DFT results

When the ytterbium silver silicide YbAg2Si2 (#139) is calculated with r2SCAN, the density ρ is 7.98 g/cm^3, the energy relative to competing phases is -5 meV/atom and the cohesive energy per atom is 3.77 eV/atom.
When Na3OCl (Pm-3m) is calculated with HSE06+D3, the formation energy from the elements is -1.65 eV/atom.
We ran r2SCAN on L12 ThRh3 and found that its r2SCAN electron-phonon resistivity at room temperature in the lowest-resistivity direction is 12.63 micro-ohm cm, its maximum-to-minimum directional resistivity ratio from the r²SCAN functional is 1, its Ziman resistivity ρe-ph at T = 77 K (r²SCAN) is 2.26 micro-ohm cm, its phonon-limited temperature coefficient of resistivity α (r2SCAN, 300 K) is 0.35 % per K, its Drude mean free time of electrons at room temperature from the r2SCAN functional is 11.5 fs and its ħω_p (r²SCAN) is 5.80 eV.
When BaSi2B2O8 (P-3c1) is calculated with PBEsol, the net spin moment is 0.00 μB/atom.